When the (001) surface of Zr2Zn [I4/mmm] (ending in Zr over Zn) is calculated with r²SCAN, the surface energy γ is 2.05 J/m^2.

When the (110) face of cubic Laves phase ThMg2 (top layer a half-occupied layer of Mg, then ThMg) is calculated with r²SCAN, the surface energy γ is 1.08 J/m^2.

We ran r²SCAN on the (101) surface of YbNi2Ge2 [I4/mmm] (ending in half a plane of Yb over Ni) and found that its surface energy γ is 1.46 J/m^2.

When the (110) face of calcium dioxide [Pna21] (top layer O, then O and CaO) is calculated with r²SCAN, the surface energy γ is 0.95 J/m^2.

When the (21-30) face of Cu1 Sn1 Tm1 [P63/mmc] (top layer a half-occupied layer of Tm, then CuSn) is calculated with r²SCAN, the surface energy γ is 1.42 J/m^2.

We ran r²SCAN on the (010) face of Cl1 Ho1 O3 Te1 [Pnma] (top layer O, then HoTeOCl) and found that its surface energy γ is 0.52 J/m^2.

We ran r²SCAN on the (001) face of Ge2 La1 Pd1 [Cmcm] (top layer Ge2 La1 Pd1, then Ge2 La1 Pd1) and found that its surface energy γ is 0.96 J/m^2.

We ran r²SCAN on the (101) surface of Ba2CuWO6 [I4/mmm] (ending in half a plane of Cu over BaO2) and found that its surface energy γ is 0.87 J/m^2.

We ran r²SCAN on the (001) face of Ca2 Si3 Zn1 [Fmmm] (top layer a half-occupied layer of Ca, then ZnSi) and found that its surface energy γ is 1.11 J/m^2.

We ran r²SCAN on the (114) face of D023-ZrGa3 [I4/mmm] (top layer ZrGa3, then ZrGa3) and found that its surface energy γ is 1.15 J/m^2.

When the (14-50) face of O12 Re1 Tm6 [R-3] (top layer 2 O, then Tm6ReO8) is calculated with r²SCAN, the surface energy γ is 1.49 J/m^2.

We ran r²SCAN+rVV10 on the (0001) surface of Y2AgAuS4 [P-6m2] (ending in half a plane of Ag over S) and found that its surface energy γ is 0.39 J/m^2.

We ran r²SCAN on the (210) face of FeB-type manganese monoboride [Pnma] (top layer B, then Mn) and found that its surface energy γ is 2.48 J/m^2.

When the (100) face of Cl7 Ga2 In1 [Pna21] (top layer Cl, then Cl, Cl and InGa) is calculated with r²SCAN+rVV10, the surface energy γ is 0.14 J/m^2.

We ran r²SCAN on the (121) face of Cu4 Ge4 Sc3 [Immm] (top layer Cu, then Ge) and found that its surface energy γ is 1.31 J/m^2.

We ran r²SCAN+rVV10 on the (010) surface of K3GdAs2S8 [C2/c] (ending in half a plane of K over KS2) and found that its surface energy γ is 0.33 J/m^2.

We ran r²SCAN on the (0001) surface of HfTi2C2 [R-3m] (ending in Ti over C) and found that its surface energy γ is 1.79 J/m^2.

When the (001) face of Co1 Cr1 Si1 [Pnma] (top layer Cr, then Si) is calculated with r²SCAN, the surface energy γ is 2.64 J/m^2.

When the (10-10) face of Ni1 P8 Ta1 [P-31c] (top layer TaP4, then 2 P) is calculated with r²SCAN, the surface energy γ is 1.13 J/m^2.

We ran r²SCAN on the (110) surface of Ag3Sn [Fm-3m] (ending in Ag3Sn over Ag3Sn) and found that its surface energy γ is 0.67 J/m^2.

We ran r²SCAN on the (011) face of Cu2 Y1 [Imma] (top layer YCu, then Cu) and found that its surface energy γ is 1.19 J/m^2.

We ran r²SCAN on the (100) face of dibarium silicide [Pnma] (top layer Ba, then Ba) and found that its surface energy γ is 0.57 J/m^2.

When the (010) face of Bi5 Cu4 S10 [C2/m] (top layer Bi5 Cu4 S10, then Bi5 Cu4 S10) is calculated with r²SCAN, the surface energy γ is 0.44 J/m^2.

When the (001) surface of KNH2 [P21/m] (ending in 2 H over N) is calculated with r²SCAN+rVV10, the surface energy γ is 0.17 J/m^2.

When the (010) face of Ba2 In4 Pd1 Pt1 [Amm2] (top layer Ba2 In4 Pd1 Pt1, then Ba2 In4 Pd1 Pt1) is calculated with r²SCAN, the surface energy γ is 0.87 J/m^2.

We ran r²SCAN+rVV10 on the (010) face of Bi1 Cs1 Ge1 S4 [P21/c] (top layer a half-occupied layer of S, then a half-occupied layer of S, S, Bi, Ge, Cs2S2, Ge, Bi, S and 2 S) and found that its surface energy γ is 0.34 J/m^2.

When the (100) face of Ag5 La6 Pt1 [Cmmm] (top layer Ag5 La6 Pt1, then Ag5 La6 Pt1) is calculated with r²SCAN, the surface energy γ is 0.84 J/m^2.

When the (10-11) face of Ag6 F12 Pt1 [R-3] (top layer F, then AgF) is calculated with r²SCAN, the surface energy γ is 0.36 J/m^2.

We ran r²SCAN+U on the (021) face of Co1 Cs2 O3 [Cmce] (top layer Cs, then O (out of CoO), Cs, O, Co (out of CoO), O and 2 O) and found that its surface energy γ is 0.25 J/m^2.

We ran r²SCAN on the (010) face of C3 Ti5 V1 [C2/m] (top layer 3 Ti, then Ti4V2C6) and found that its surface energy γ is 2.70 J/m^2.

We ran r²SCAN+rVV10 on the (001) face of Bi1 F3 N2 [P21/m] (top layer N, then N and 2 F) and found that its surface energy γ is 0.13 J/m^2.

We ran r²SCAN on the (100) face of L10 CuAu (top layer a half-occupied layer of Au, then Cu) and found that its surface energy γ is 1.39 J/m^2.